DFT results

Task: estimate the DFT (r2SCAN) result for Ca7N6Zr (space group No. 72).
Answer: electron density of states mass 0.44 m_e, effective density of conduction states at 300 K 7.4e+18 per cm³, distance to the next conduction band 1.04 eV, hole mass 2.9 m_e, hole density of states mass 3.4 m_e and effective density of valence states at 300 K 1.6e+20 per cm³